Calculated properties

Ga<sub>3</sub>Al<sub>5</sub>P<sub>8</sub> in R3m | r²SCAN | unit-cell edge length a: 3.868 angstrom | c lattice constant: 75.77 angstrom
B8 barium oxide, substitutional Sc impurity at the Ba site (Sc<sub>Ba</sub>), 1 out of 18 | r²SCAN | unit-cell edge length a: 3.764 angstrom | c lattice constant: 6.591 angstrom | mean dopant–neighbour distance over the 6 closest atoms: 2.477 angstrom | relative change in volume per atom: -0.904 %
BeZn<sub>6</sub>S<sub>4</sub>Te<sub>3</sub> in Cm | r²SCAN | unit-cell edge length a: 28.40 angstrom | lattice parameter b: 3.993 angstrom | c lattice constant: 5.617 angstrom
K<sub>2</sub>NaMnCl<sub>6</sub> in I4/m | r²SCAN | unit-cell edge length a: 6.885 angstrom | c lattice constant: 10.71 angstrom